Computed values

crystal; symmetry; case; functional; remark; result
GeBiSbS₄; -; freestanding sheet; PBEsol; doubtful; electron affinity χ 5.98 eV
W-Al compound WAl; P-6m2; fixed TiAl cell; AM05; -; "DOS within ~0.2 eV of E_F 0.630 states/eV per atom; average Fermi velocity 6.159 10⁵ m/s"
GeZrO₄; Pc; -; RPBE; -; calculated minimum direct band gap 3.681 eV
gallium aluminum arsenide Ga₃AlAs₄; P1; Cm ordered phase, 42% dissimilar pairs; GFN1-xTB (tight binding); -; total-energy difference E − E(ordered Pm) -0.107 meV atom⁻¹